- ZrGeSi in F222: DFT-r2SCAN enthalpy of formation -0.52 eV/atom
- NaCrP2S7 in C2: DFT-PBEsol theoretical band-gap energy 1.08 eV
- HgNi₄Fe₃ in Pmmm, No. 47, biaxial ε∥ = -0.8%, (001) plane: DFT-PBE density of states N(E) averaged over approximately EF ± 0.2 eV 0.819 states/eV per atom, spin polarisation near the Fermi level -56.60 %, max. atomic spin moment ms 2.803 μB, strain-induced change in total energy 0.998 meV/atom, average in-plane normal stress (+ tensile, − compressive) -1.397 GPa
- ZrSnTe₄, free-standing 2D crystal, both in-plane lattice constants changed by +2%: DFT-PBE work function φ 5.37 eV